DFT (PBEsol) gives the (110) surface of Fe5AlSi4 (P4/mmm) (7.8 Å film) a work function of 5.00 eV. HSE06 hybrid DFT gives the (1 0 0) facet of Y₂Pt₂Bi intermetallic (P4/mbm) (film 15.8 angstroms in thickness) a work function of 3.23 eV. HSE12s gives the (110) surface of HfTa3WC5 (I4mm) (6.7 Å film) a work function of 3.52 eV. MS-B86bl gives a (010) film of Ti5TaCo6 (about 12 Å thick ({110} on the underlying cubic axes), with Pt for the outermost Co) (remark: doubtful) a work function of 4.22 eV. r2SCAN meta-GGA gives a (11-20) film of TiRhGe (about 9 Å thick (on the ordered crystal's own axes)) a work function of 4.46 eV. DFT (PBEsol) gives the (0 0 1) facet of Au₃Cu₂ intermetallic (C2/m) (film 8.9 angstroms in thickness) (remark: doubtful: the k-mesh, or the interpolation on it, may be too coarse) a work function of 4.99 eV. PBEsol+SOC gives the corundum-type vanadium trioxide (101̄1) surface (R3̄c) (film 6.0 angstroms in thickness) a work function of 4.04 eV. Experiment gives V2O3 (R-3c) a work function of 4.9 eV (average for clean surface). HSE06 hybrid DFT predicts that the (0 0 1) facet of VPtB (vanadium platinum boride) (Cmcm) (film 7.3 angstroms in thickness) has a work function of 4.57 eV. DFT (PBEsol) predicts that the (112̄0) facet of Ba₃Au intermetallic (R3̄m) (film 11.5 angstroms in thickness) has a work function of 2.48 eV. DFT (PBEsol) predicts that the (100) surface of TiPd2Au4 (C2/m) (9.0 Å film) has a work function of 5.01 eV. HSE06 hybrid DFT gives the (001) surface of MgTi4N5 (Immm) (7.5 Å film) a work function of 3.15 eV. AM05 predicts that the (1 1 0) facet of SrGaSb (strontium gallium antimonide) (Pnma) (film 8.3 angstroms in thickness) has a work function of 3.02 eV.